First-principles data

CsAlBr4 (Pnma), neutral Br interstitial, 24-atom cell, from the pure elements by r²SCAN+D3(BJ) (remark: doubtful: it includes the strain energy of another functional's geometry) → defect formation energy 0.37 eV
LiBiO3 (R-3), neutral Li interstitial, 40-atom cell, from the pure elements by PBEsol → defect formation energy -2.55 eV
ordered Mg0.125Zn0.875O (P3m1), V_Zn^{×} (site 5 of 7), supercell size: 48 atoms, reference: pure elements by PBEsol → defect formation energy 5.49 eV
CsBaSb4 (Pm), B_i^{×}, supercell size: 36 atoms, reference: pure elements by PET-OMAD-S (machine-learned potential) (remark: doubtful) → defect formation energy 1.87 eV
SrGa2Al2 (Imm2), Ga_i^{×}, supercell size: 25 atoms, reference: pure elements by PBEsol (remark: doubtful) → defect formation energy 2.12 eV
Sn4Ge2Se3Te3 (Pm), V_Se^{×} (site 1 of 3), supercell size: 24 atoms, reference: pure elements by MACE-MPA-0 (machine-learned potential) → defect formation energy 1.75 eV
alpha-tantalum, Ta_i^{×}, supercell size: 32 atoms, reference: pure elements by MACE-MPA-0 (machine-learned potential) → defect formation energy 6.90 eV
InGa3Al2N6 (P3m1), neutral N vacancy (site 1 of 6), 36-atom cell, from the pure elements by PBEsol → defect formation energy 1.18 eV
Mg2CdZnTe4 (Pm), V_Te^{×} (next to 1 Cd, 1 Mg and 2 Zn), supercell size: 32 atoms, reference: pure elements by PBE (remark: doubtful: it includes the strain energy of another functional's geometry) → defect formation energy 2.63 eV
HfN (P63/mmc), neutral O interstitial, under -3% of biaxial strain in the (0001) plane, 36-atom cell, Hf-rich by r2SCAN (remark: doubtful: it includes the strain energy of another functional's geometry) → defect formation energy -0.17 eV
AgCuO (Cmme), Ag_Cu^{×}, supercell size: 24 atoms, reference: pure elements by PBEsol+D3 (remark: doubtful: it includes the strain energy of another functional's geometry) → defect formation energy 0.40 eV
InGaAl4N6 (Cm), V_Al^{×} (site 4 of 4), supercell size: 36 atoms, reference: pure elements by PBEsol → defect formation energy 9.22 eV